Computed values

formula; system; functional; remark; isotropic ¹⁷O hyperfine coupling a [MHz]; axial ¹⁷O hyperfine coupling b (A∥ = a + 2b) [MHz]; net spin on the atom (in its Voronoi cell) [electrons]; net s spin on the atom (in its PAW sphere) [electrons]; net p spin on the atom (in its PAW sphere) [electrons]
sapphire (alumina); Ge_Al-Ge_Al, charge +1, spin 1/2, about C3 symmetry, nucleus: O with 2 Al at 1.85 to 1.88 Å and 1 Ge at 1.93 Å, 2.25 Å from the atom with the most spin, mean of 3 alike; DFT-HSE06; this charge is never the stable one; -57.9; -11.1; 0.070; 0.007; 0.051